Simulation summary

With DFT (LDA), we obtain for the (1 1 0) surface of cubic intermetallic CoAuCuIn in F-43m (4.3 Å film) a nearest-neighbor distance averaged over all atoms of 2.537 Å, a vertical distance between the film's topmost and bottommost nuclei of 2.825 Å and a minimum distance between any two atoms of 2.486 Å.
With PBE0, we obtain for neutral V_Zn (site 2 of 2) in monoclinic Zn2GaAl3O8 (zinc gallium aluminum oxide) in Cm (28-atom cell) a calculated widest band gap in the vicinity of the Fermi level of 3.163 eV, a calculated E_gap (HOMO-LUMO) of 1.367 eV, a net spin magnetic moment per cell of 2 μ_B and a largest local magnetic moment (spin contribution) of 0.521 μ_B.
Calculations on orthorhombic Sc2Ta2GaAs (scandium tantalum gallium arsenide) in F222 with PET-OMAD-S (machine-learned potential) yield a bulk modulus of 128 GPa.
Calculations on orthorhombic MgCuO2 (magnesium copper oxide) in Amm2 with DFT-PBEsol yield a cell volume per atom of 10.8 Å^3/atom.
With MACE-MPA-0 (machine-learned potential), we obtain for the (1 0 0) surface of orthorhombic MoGeSi in Pmn21 (5.0 Å film) a γ_surf of 1.96 J/m².
With DFT-PBE, we obtain for the (1 0 0) surface of orthorhombic PtNiSi2 (platinum nickel silicide) in Pmn21 (5.2 Å film) (remark: doubtful: it includes the strain energy of another functional's geometry) a γ_surf of 1.76 J/m².
With PET-OMAD-S (machine-learned potential), we obtain for cubic La3YSe4 (lanthanum yttrium selenide) in Pm-3m a bulk modulus of 64 GPa.
Calculations on a neutral Mg vacancy (6-fold site) in CaMg2 in P63/mmc (36-atom cell) with WC yield a N(E) within ~0.4 eV of EF of 0.677 states/eV per atom.
Calculations on Sb_Sn in shandite-type SnInCo3S2 (1 in 4) with DFT-PBE (remark: doubtful) yield a net spin magnetic moment per cell of 0.947 μ_B.
Calculations on the (1 0 0) surface of tetragonal intermetallic WCu in P4/nmm (4.8 Å film) with DFT-PBEsol yield a γ_surf of 2.86 J/m².
Calculations on the (11-20) surface of GaAlNP in P3m1 (5.3 Å film) with DFT-PBE yield a calculated minimum vertical band gap of 1.160 eV.
Calculations on a neutral Li interstitial in WCrO4 in P-421m (24-atom cell) with DFT-PBEsol yield a net spin magnetic moment per cell of 0.188 μ_B and a largest local magnetic moment (spin contribution) of 1.575 μ_B.
With DFT-r2SCAN, we obtain for the (110) surface of TaNbC2 in P4/mmm (6.6 Å film) (remark: doubtful: it includes the strain energy of another functional's geometry) a γ_surf of 1.55 J/m².
Calculations on the (10-11) surface of beta-quartz BeF2 (10.0 Å film) with DFT-PBE (remark: doubtful: it includes the strain energy of another functional's geometry) yield a γ_surf of 0.68 J/m².
With PBE+D3(BJ), we obtain for rhombohedral Al2Ga3As2Sb3 in R3m a calculated E_gap (HOMO-LUMO) of 0.173 eV.
Calculations on Sn_Ti in β-TiBr3 (1 in 6) with PBE+D3(BJ) yield a substitution energy E_sub of 2.04 eV.